Simulation summary

| compound | symmetry | case | method | remark | calculated band-gap energy [eV] | observed |
|---|---|---|---|---|---|---|
| fluorite CdF$_2$ | Fm$\bar{3}$m | - | WC | - | 2.94 | band gap = 8.0 eV (cubic fluorite) |
| SrCaNCl | R3m | - | DFT-PBEsol | - | 1.98 | - |
| chalcopyrite BeSiN2 | I-42d | - | optB86b-vdW | - | 3.64 | - |
| TlInBi$_2$O$_8$ | C2/m | - | BEEF-vdW | doubtful: the gap is so narrow that the bands may be crossed or inverted | 0.07 | - |
| Li$_4$NCl | R$\bar{3}$m | (0001) plane strained biaxially by +0.5% | rev-vdW-DF2 | - | 1.80 | - |
| ZrWS$_4$ | P$\bar{6}$m2 | - | GFN1-xTB (tight binding) | doubtful: it relaxed to a cell whose proportions differ from the given one's by over 8% | 0.00 | - |
| ordered NaZnP$_{0.5}$As$_{0.5}$ | P$\bar{6}$m2 | - | DFT-HSE06 | - | 1.54 | - |
| Ta$_2$IrCo$_5$ | Amm2 | - | HISS | - | 0.00 | - |
| InSnGaF$_6$ | P3 | - | rVV10 | - | 2.92 | - |
| AlBAs$_2$ | R3m | (0001)-plane biaxial strain: +2%, cell clamped out of plane | DFT (LDA) | - | 0.57 | - |
| ordered Sc$_{0.25}$In$_{0.25}$Ga$_{0.5}$N | P3m1 | - | DFT-HSE06 | - | 2.24 | - |
| TaMoCo$_6$ | P$\bar{6}$m2 | with the lattice vectors of TaMoRh$_6$ | DFT-r2SCAN | doubtful | 0.00 | - |
| ordered Sn$_{0.5}$Ge$_{0.5}$O$_2$ | Pmmm | [100] axis strained uniaxially by +3% | DFT-HSE06 | - | 2.56 | - |
| LaTiPt$_2$Zn | I$\bar{4}$m2 | (100) plane strained biaxially by +0.75% | DFT-r2SCAN | - | 0.00 | - |
| CsAlS$_2$ | C2/c | [010] axis strained uniaxially by +2.4% | DFT-HSE06 | - | 4.36 | - |
| MgCdZn3Se5 | R3m | on the lattice of MgCdZn3S5 | r2SCAN+rVV10 | - | 1.95 | - |